DFT results

We ran PET-MAD-S 1.6+D3(BJ) (machine-learned potential) on a (010)-oriented surface of Li4CuNCl2 in Immm (14.7-Å-thick slab) and found that its surface formation energy is 0.53 J m⁻².
When a (0001)-oriented surface of VRu3 in P63/mmc (4.2-Å-thick slab) is calculated with r2SCAN+SOC, the surface formation energy is 2.35 J m⁻².
When a (100)-oriented surface of ErNi2Ge2 in I4/mmm (4.0-Å-thick slab) is calculated with PET-OMat-S (machine-learned potential), the surface formation energy is 1.21 J m⁻².
When a (010)-oriented surface of ordered Cd0.2Hg0.8S0.4Se0.6 in Imm2 (8.5-Å-thick slab) is calculated with r2SCAN+D3(BJ) (remark: doubtful: it includes the strain energy of another functional's geometry), the surface formation energy is 0.34 J m⁻².
We ran PET-OMAD-S (machine-learned potential) on a (100)-oriented surface of Hf2In4Ga in P4/mbm (5.0-Å-thick slab) and found that its surface formation energy is 1.23 J m⁻².
We ran DFT (PBEsol) on a (100)-oriented surface of YCu2Si2 in I4/mmm (5.9-Å-thick slab) and found that its surface formation energy is 1.86 J m⁻².
When a (001)-oriented surface of CaPtGe in P21/c (3.5-Å-thick slab) is calculated with mBEEF (remark: doubtful: it includes the strain energy of another functional's geometry), the surface formation energy is 1.22 J m⁻².
We ran r2SCAN+SOC on a (101)-oriented surface of Sc3AuIn2 in P4/mmm (12.7-Å-thick slab) (remark: doubtful: it includes the strain energy of another functional's geometry) and found that its surface formation energy is 1.32 J m⁻².
We ran rigid-ion Morse (force field) on a (100)-oriented surface of Li2BaGeO4 in I-42m (13.4-Å-thick slab) and found that its surface formation energy is 0.88 J m⁻².
We ran r2SCAN meta-GGA on a (101)-oriented surface of SrNi2Si2 in I4/mmm (11.2-Å-thick slab) and found that its surface formation energy is 1.21 J m⁻².
When the (001) surface of IrNi in I41/amd (7.5 Å film) is calculated with r2SCAN meta-GGA, the surface formation energy is 3.15 J m⁻².
We ran r2SCAN-L on a (110)-oriented surface of CsCl-type CaPd (14.7-Å-thick slab) (remark: doubtful: it includes the strain energy of another functional's geometry) and found that its surface formation energy is 0.75 J m⁻².
We ran r2SCAN meta-GGA on a (010)-oriented surface of LaNi2Al5 in Immm (7.0-Å-thick slab) and found that its surface formation energy is 1.68 J m⁻².
When a (10-11)-oriented surface of Pd7Ag6 in R-3m (8.8-Å-thick slab) is calculated with DFT (PBEsol), the surface formation energy is 1.29 J m⁻².
When a (110)-oriented surface of inverse Heusler Fe2NiGa (4.0-Å-thick slab) is calculated with HSE06 hybrid DFT (remark: doubtful: it includes the strain energy of another functional's geometry), the surface formation energy is 1.56 J m⁻².
When a (100)-oriented surface of BaPt2Zn4 in P42/mnm (11.8-Å-thick slab) is calculated with DFT-LDA (remark: doubtful: it includes the strain energy of another functional's geometry), the surface formation energy is 1.74 J m⁻².